Calculated properties

biaxially strained H-covered Si(001)-(2×1), ε = −1.5%, reaction Ge2H6(g) + H* → GeH3* + GeH4(g) (exchange with a surface group; the molecule's Ge atom gives one of its own H atoms to the leaving group, and takes the surface's) at a surface Si atom, 2.29 nm² cell
functional: transition-state theory on ωB97M-V//r²SCAN+rVV10
remark: not checked against measurements
log10 k (s⁻¹) for barrier crossing from the adsorbed state, 800 °C: 4.7
log10 k (s⁻¹) for barrier crossing from the adsorbed state, 1000 °C: 6.1

TiN (100), bare, dicarbonyl(methylcyclopentadienyl)(nitrosyl)molybdenum adsorbed on a full inhibitor layer of acetylacetone (enol) (bound by Hacac → C5H7O2* + ½ H2; 3.4 per nm²), 1.78 nm² cell
functional: r²SCAN+rVV10
remark: its electronic state is in doubt
shortest H···H distance between the molecule and an inhibitor: 2.23 angstrom
precursor Mo height relative to the top of the undisturbed layer (highest heavy atom): 3.4 angstrom
adsorbate net charge from Bader analysis: -0.10 e

adsorbed H$_2$O on an unsupported WS$_2$ monolayer, coverage 0.72 per nm², intact
functional: r²SCAN+rVV10
net Bader charge of the adsorbate: -0.01 e
vacuum level shift upon adsorption: 0.25 eV

wurtzite GaN (P6$_3$mc, #186), interstitial Ga, charge +1, atom: Ga with 3 N at 1.90 to 2.10 Å and 6 Ga at 2.25 to 2.71 Å, part of the defect
functional: r²SCAN ΔSCF
remark: such values missed their lab check, which had only other elements
ΔE$_B$(Ga 2p) relative to the perfect crystal: 0.54 eV
initial-state contribution to the Ga 2p core-level shift relative to the perfect crystal: 1.07 eV
ΔE$_B$(Ga 2p) due to final-state effects (vs. the pristine host): -0.53 eV

ordered Ge$_{0.25}$Si$_{0.75}$ (P-4m2, #115), P replacing Ge, an ordered alloy, with the pure elements as reservoirs
functional: r²SCAN with HSE06 band edges
remark: not checked against measurements
formation energy with the Fermi level at midgap: -0.09 eV
most stable charge state with the Fermi level at midgap: 1 e

Al (Fm-3m, #225), suspended (111)-oriented film, 0.23 nm in thickness,, 1 atomic layer, 300 K, current along [1-21]
functional: DFT (r2SCAN)
remark: not checked against measurements
ballistic Landauer conductance per unit width at μ − E$_F$ = -0.2 eV: 6.32 G₀/nm
ballistic Landauer conductance per unit width at μ − E$_F$ = -0.1 eV: 6.56 G₀/nm
ballistic Landauer conductance per unit width at μ − E$_F$ = +0.1 eV: 6.61 G₀/nm
ballistic Landauer conductance per unit width at μ − E$_F$ = +0.2 eV: 6.50 G₀/nm

ScAl7N8 (Cm), P on Al's site, an ordered alloy, on the 2a site with 4 N neighbours at a mean 1.91 Å
functional: DD-RSH-CAM
remark: a charge may not be stable
emission linewidth at room temperature for hole capture by the -1 charge state: 0.78 eV

gaseous W(CO)4(NH3), name: amminetetracarbonyltungsten
functional: ωB97M-V without VV10//ωB97X-D3(BJ)
total dipole moment: 8.67 D

3C-SiC (F-43m, #216), Zn replacing Si, neutral, 2 unpaired electrons, 1e20 defects/cm³
functional: HSE06 (partly with r²SCAN force constants) + T-matrix and Boltzmann transport
remark: the same calculation in r2SCAN missed its lab check; leaves out scattering by the defect's spin or reorientation; may not be converged in the phonon mesh; rough, as its spin state depends on the k-points
lattice thermal conductivity κ$_L$ at room temperature in the mass-only approximation for defect scattering: 299 W m⁻¹ K⁻¹
phonon thermal conductivity at room temperature with defect-induced force-constant changes but no mass difference: 217 W m⁻¹ K⁻¹

Al2 Ca1 (Fd-3m, #227), Al vacancy
functional: RPBE
remark: the same calculation in r2SCAN missed its lab check on diffusion in compounds
effective defect formation energy in the stoichiometric compound at 300 °C: 1.19 eV

low-density amorphous InGaZnO$_4$ (5.53 g/cm³), O atom (bonded to 1 Ga and 2 Zn; 3.61 Å from the defect) at an O vacancy (charge 0; the missing O was bonded to 1 In and 2 Ga; nearest metals Ga at 1.5 Å, In at 1.7 Å, Ga at 2.5 Å, Zn at 3.3 Å and In at 3.4 Å)
functional: DFT (r2SCAN)
remark: such values missed their lab check; a learned potential made the glass
¹⁷O quadrupolar coupling constant C_Q: 4.51 MHz
quadrupolar asymmetry: 0.88

H/Si$_{0.5}$Ge$_{0.5}$(100)-(2×1) with two H per dimer (one on each atom), gain peak (mostly the symmetric C-H stretch of CH3 bonded to Si) in the infrared difference spectrum (after less before, reacting groups only, field normal to the surface, 20 cm-1 line width) of the step Si-H* + SiMe3(NMe2) → Si-SiMe3* + HNMe2, 1.2 nm² cell
functional: r²SCAN+rVV10
remark: one random arrangement of the alloy; the product may have lower forms
ω$_{harm}$: 3007 1/cm

two-dimensional SnTe monolayer with the SnS-type lattice, at +4% strain along the zigzag axis with the other axis held, relaxed from a polar start
functional: r²SCAN+rVV10
remark: not checked against measurements; another form is lower than the polar one
smallest Sn-Te separation for Sn atoms having 5 neighbors: 2.89 angstrom
longest Sn–Te bond distance at the 5-coordinate Sn site: 3.48 angstrom

gas-phase reaction Co(CO)2(NO)(PH3) → Co(CO)2(NO) + PH3
functional: ωB97M-V//PBE0-D3(BJ)
remark: this method missed its lab check; the functionals disagree widely; spin-contaminated
enthalpy of bond dissociation at 298 K: 103.9 kJ mol⁻¹
free energy change ΔG for the reaction at 298 K, 1 bar: 58 kJ mol⁻¹
free energy change ΔG for the reaction at 500 K, 1 bar: 25 kJ mol⁻¹
free energy change ΔG for the reaction at 700 K, 1 bar: -7 kJ mol⁻¹

elementary step CH$_2$CCCHCHC* → CHCCCHCHC* + H* at the Ni/Si-terminated (111) surface of NiSi
functional: optB88-vdW//rev-vdW-DF2
remark: not checked against measurements
Δ$_r$E for separately adsorbed species: 0.16 eV

bare copper(111) versus amorphous SiO$_2$, OH coverage 4.1 nm⁻², initial uptake of HfCl4 after the inhibitor benzotriazole (100 Pa; a layer with a one-molecule gap in each cell wherever it stays), precursor at 10 Pa
functional: transition-state theory on optB88-vdW//r²SCAN+rVV10 (no better than guessing on published processes)
remark: r2SCAN+rVV10 missed its lab check on sticking probabilities; first steps on ideal surfaces, not a film's selectivity; one patch of a glass that a learned potential made; the limits are for a further step that takes 1 s or no time; the slab has a lower form; this approach missed its lab check on selectivity; uptake on Cu(111) may be too high; uptake on SiO2 may be too low
lower limit of log10 of the uptake-rate ratio Cu(111)/SiO$_2$ at 150 °C: -14.0
lower limit of log10 of the uptake-rate ratio Cu(111)/SiO$_2$ at 250 °C: -14.4
lower limit of log10 of the uptake-rate ratio Cu(111)/SiO$_2$ at 350 °C: -12.1
log10(uptake rate on Cu(111) / uptake rate on SiO$_2$) at 150 °C, upper limit: 0.0
log10(uptake rate on Cu(111) / uptake rate on SiO$_2$) at 250 °C, upper limit: -3.3
log10(uptake rate on Cu(111) / uptake rate on SiO$_2$) at 350 °C, upper limit: -2.7

α-cristobalite SiO$_2$(101) surface with 4.9 single silanol groups per nm², band of the symmetric C-H stretch of CH3 bonded to O (one mode per cell) at the reacting site after the step O-H* + Hf(MeCp)2Me(OMe) → O-Hf(MeCp)2(OMe)* + CH4, 1.6 nm² cell
functional: rev-vdW-DF2
remark: the product may have lower forms
bond length averaged over the stretching bonds: 1.105 angstrom

2H-AlN, N vacancy next to O replacing N, charge 0, atom: N with 4 Al at 1.88 to 1.93 Å, 3.0 Å from the defect
functional: r²SCAN ΔSCF
remark: such values missed their lab check
ΔE$_B$(N 1s) relative to the perfect crystal: 0.00 eV
initial-state contribution to the N 1s core-level shift relative to the perfect crystal: 0.19 eV
ΔE$_B$(N 1s) due to final-state effects (vs. the pristine host): -0.19 eV

free pair of neutral sodium and gallium atoms, lowest electronic state found, positive if the Ga end is positive
functional: scalar-relativistic r²SCAN
dipole at 1.6 Å internuclear separation: -4.55 D
dipole at 1.8 Å internuclear separation: -4.74 D
dipole at 2 Å internuclear separation: -2.69 D
dipole at 2.2 Å internuclear separation: -3.37 D
dipole at 2.4 Å internuclear separation: -3.86 D
dipole at 2.6 Å internuclear separation: -4.20 D

gaseous MoOF4
functional: PBE0-D3(BJ)
r(Mo-O) between the central atom and the ligand: 1.636 angstrom
r(Mo-F) between the central atom and the ligand: 1.833 angstrom
intrinsic atomic orbital charge on the central Mo: 2.17 e
Bader charge of the central Mo atom: 3.05 e

gas-phase reaction ReI2 → ReI + I
functional: a collision-limit estimate on ωB97M-V//PBE0-D3(BJ)
remark: not checked against measurements; a ground state's spin is unsure
log10 k$_∞$ (s⁻¹), upper bound, 200 °C: -18.3
log10 k$_∞$ (s⁻¹), upper bound, 300 °C: -12.2
log10 k$_∞$ (s⁻¹), upper bound, 400 °C: -7.9

surface reaction SiF* + H* → HF* + Si* on the Si-terminated Mo$_5$Si$_3$(110) surface
functional: r²SCAN+rVV10//rev-vdW-DF2
remark: the same calculation in rev-vdW-DF2 missed its lab check
transition-state energy relative to the separately adsorbed reactants: 2.73 eV

a free-standing (110) film of 4 cation layers cut from rutile (P42/mnm) TiO2, 2×1 cell, with 2 HCl taken up on each face per 38 Å² cell
functional: PBEsol on r²SCAN+rVV10 geometries
remark: not checked against measurements; these methods wrongly put other TiO2 phases below rutile
ΔE vs. bulk rutile (P42/mnm) + free HCl at 0 K: -61.3 meV per cation

the gas-phase ligand exchange SiH3N(CH3)2 + Zn(C2H5)2 → SiH3CH2CH3 + Zn(N(CH3)2)(C2H5)
functional: transition-state theory with Eckart tunneling on ωB97M-V//ωB97X-D3(BJ)
remark: not checked against measurements
log₁₀ of the second-order rate constant (cm³ molecule⁻¹ s⁻¹) in the infinite-pressure limit at 100 °C: -26.2
log₁₀ of the second-order rate constant (cm³ molecule⁻¹ s⁻¹) in the infinite-pressure limit at 200 °C: -24.1
log₁₀ of the second-order rate constant (cm³ molecule⁻¹ s⁻¹) in the infinite-pressure limit at 300 °C: -22.8
log₁₀ of the second-order rate constant (cm³ molecule⁻¹ s⁻¹) in the infinite-pressure limit at 400 °C: -21.8

dissociation of adsorbed SiF$_3$I into SiF$_2$I* and F* on Si-terminated t-WSi$_2$(112) (tetragonal)
functional: optB88-vdW//rev-vdW-DF2
remark: the same calculation in rev-vdW-DF2 missed its lab check
barrier height from the adsorbed reactant to the transition state: 0.91 eV
apparent activation barrier, referenced to the gas-phase reactant: 0.44 eV

amorphous oxide with a metal composition of In:Ga:Zn = 4:1:1, O atom (bonded to 3 In; 2.46 Å from the defect) at an O vacancy holding two H (charge +2; as one H on metal and a hydroxyl; the missing O was bonded to 4 In; nearest metals In at 2.1 Å, In at 2.2 Å, In at 2.3 Å, In at 2.7 Å and In at 3.6 Å)
functional: DFT (r2SCAN)
remark: not checked against measurements; a learned potential made the glass; includes a lasting rearrangement of the glass; without the cell's charged background, about 0.2 eV higher per unit of positive charge; with the core hole its sign may differ
initial-state ΔBE(O 1s) vs. the O mean in the defect-free film: -0.09 eV
initial-state O 1s core-level binding energy shift relative to the same atom in the defect-free structure: 0.37 eV

β-Ga$_2$O$_3$, Ge replacing Ga, tetrahedral Ga site, charge +1, no free-carrier scattering, averaged over directions
functional: PBEsol (partly with r²SCAN force constants) + T-matrix and Boltzmann transport
remark: the same calculation in r2SCAN missed its lab check on dopants that give free carriers; the defect's scattering is probably a little low
defect density required to reduce the lattice thermal conductivity by 10% at room temperature: 4.7e+20 cm⁻³

gaseous HfCpBr, name: bromo(cyclopentadienyl)hafnium
functional: ωB97M-V//ωB97X-D3(BJ)
remark: not checked against measurements; spin-contaminated
E(neutral) − E(anion) at the anion's equilibrium geometry: 0.69 eV

vacuum-separated HfO$_2$ (001) slab containing 6 cation planes and constructed from the tetragonal structure (space group P42/nmc), indexed on a 3.6 × 3.6 × 5.2 Å cell, with 2 HF taken up on each face per 25 Å² cell
functional: r²SCAN+rVV10
remark: not checked against measurements; it may have no barrier to the lower form; sensitive to the arrangement of H; only metastable; the k-mesh can miss a band edge
ionisation energy I (mean of top and bottom faces): 7.46 eV
average electron affinity (EA) of the top and bottom surfaces: 2.80 eV
calculated bandgap energy (counting any surface states): 4.66 eV

gas-phase dissociation AlF3(py) → AlF2(py) + F, py: pyridine
functional: r²SCAN-D4//ωB97X-D3(BJ)
remark: not checked against measurements
bond dissociation energy D_0: 6.97 eV

Al(CH$_3$)Cl$_2$ adsorbed on the (110) facet of Al$_3$Ti with Al as the terminating layer
functional: rev-vdW-DF2
ΔZPVE on adsorption: 0 eV
net Bader charge of the adsorbate: -1.07 e
work function change upon adsorption at one adsorbate per 1.4 nm²: 0.34 eV
highest harmonic vibrational frequency of the adsorbate: 3002 1/cm

wurtzite ZnO, Si replacing Zn, charge +2
functional: hybrid DFT (HSE06)
smallest eigenvalue of the on-site force-constant matrix of Si: 38.9 eV/Å²
middle eigenvalue of the on-site force-constant matrix of Si: 40.2 eV/Å²
on-site IFC of Si (stiffest axis): 40.2 eV/Å²